Calculated properties

We ran rev-vdW-DF2 on Ni(tmeda)(C2H5)Cl adsorbed on Ni(111) (tmeda: tetramethylethylenediamine) (remark: some starts fell apart, so it may be short-lived) and found that its minimum Ni(ads)-Ni(surf) bond distance is 2.35 Å, its nearest surface Ni distance from adsorbate C is 2.16 Å, its nearest surface Ni distance from adsorbate N is 2.22 Å, its nearest surface Ni distance from adsorbate Cl is 2.28 Å, its length of the Ni–C bond in the adsorbed state is 1.97 Å and its length of the C–H bond in the adsorbed state is 1.15 Å. We ran rev-vdW-DF2 on Ni(CH2CHCH2)2 on Al/Ni-terminated NiAl(110) with 22.4 preadsorbed Ni atoms per nm² (simulation cell of 0.94 nm² in the surface plane) (remark: the surface itself rearranges; the layer rearranges into a higher form than its reference, and a lower one may exist; an adsorbed state may be short-lived) and found that its minimum Ni(ads)-Ni(surf) bond distance is 2.38 Å, its nearest surface Ni distance from adsorbate C is 1.95 Å, its longest Ni-C bond length in the adsorbate is 2.23 Å and its max. C-C bond length (adsorbate) is 1.45 Å.